According to HSE06, CaPdN in P42/mmc, No. 131 has a calculated E_gap of 0.0 eV.
At the r2SCAN+U+rVV10 level, MnIF in P21/c shows a calculated E_gap of 3.7 eV.
At the HSE06 level, Na3YNp2Se6 in C2/m, No. 12 shows a calculated E_gap of 1.5 eV.
According to HSE06, LaTiTaO6 in C2, No. 5 has a calculated E_gap of 5.2 eV.
At the HSE06 level, Ca2GaIrO6 in C2/m, No. 12 shows a calculated E_gap of 1.3 eV.
At the r2SCAN+rVV10 level, Tl2CuVS4 in Fddd, No. 70 shows a calculated E_gap of 1.2 eV.
According to HSE06, BaAu2Si in Pm has a calculated E_gap of 0.0 eV.
At the HSE06 level, MgP4 in P41212, No. 92 shows a calculated E_gap of 2.1 eV.
At the HSE06 level, C15H17N5O in P-1, No. 2 shows a calculated E_gap of 3.0 eV.
According to r²SCAN, RaSnO3 in Pm-3m has a calculated E_gap of 1.1 eV.
According to r²SCAN, Rb3DyTm2O6 in C2/m, No. 12 (remark: 4f levels left out) has a calculated E_gap of 4.1 eV.
At the HSE06 level, Na3Np2TcN6 in C2/m, No. 12 shows a calculated E_gap of 1.0 eV.
According to HSE06, Cu4MgGa2Al2O4(AsO4)4 in P1, No. 1 has a calculated E_gap of 0.0 eV.
According to r²SCAN, double half-Heusler Ti2FeNiSb2 in I-42d has a calculated E_gap of 0.8 eV.
At the r²SCAN level, Fe4CoSi in P4/mmm, No. 123 shows a calculated E_gap of 0.0 eV.
According to HSE06, Ca2P6O17 in P21, No. 4 has a calculated E_gap of 7.4 eV.